free-standing ZrO2 slab (parent phase: tetragonal P42/nmc, orientation: (110), cation layers: 6), planes indexed using lattice constants 3.6, 3.6, 5.2 Å, after adsorption of 1 HCl on each face of the 26 Å² cell by LDA on r2SCAN+rVV10 geometries (remark: not checked against measurements; it may have no barrier to the lower form; only metastable) → surface energy (mean of both faces, relative to the crystal and free HCl at 0 K) 0.76 J/m², energy relative to the bulk monoclinic (P21/c) phase and free HCl at 0 K 264.0 meV per cation
a free-standing (001) film of 4 cation layers cut from polar orthorhombic (Pca21) HfO2, polar axis c, 1×2 cell, with 1 × (O²⁻ added on the positive face and O²⁻ taken off on the negative face) per 52 Å² cell by LDA on r2SCAN+rVV10 geometries (remark: not checked against measurements; it may have no barrier to the lower form; only metastable) → surface energy (mean of both faces) 2.19 J/m², energy relative to the bulk monoclinic (P21/c) phase 942.4 meV per cation, vacuum level at the polarization's positive face minus that at its negative face -0.83 eV
freestanding (011)-oriented monoclinic Hf0.5Zr0.5O2 (P21/c) thin film with a thickness of 8 cation layers, interleaved Hf and Zr planes, top and bottom surfaces each with 3 HCl adsorbed per 38 Å² cell by r2SCAN+rVV10 (remark: not checked against measurements) → surface energy (mean of both faces, relative to the crystal and free HCl at 0 K) -0.27 J/m², energy relative to the bulk monoclinic (P21/c) phase and free HCl at 0 K -77.7 meV per cation, energy change from the bare film (per HCl taken up, negative if favorable) -1.684 eV
cobalt (space group P63/mmc, #194), (30-32) surface plane, vicinal, unreconstructed, terrace plane: (10-11), terrace termination: short d_12, edge termination: 2nd lowest PBEsol energy, min. CN: 6 (Co) by LDA on rescaled PBEsol geometries (remark: not checked against measurements) → surface energy 3.36 J/m²; vs measured: Co (phase not stated): mean surface energy = 2.282 J/m² (high temperature, printed temperature unit doubtful)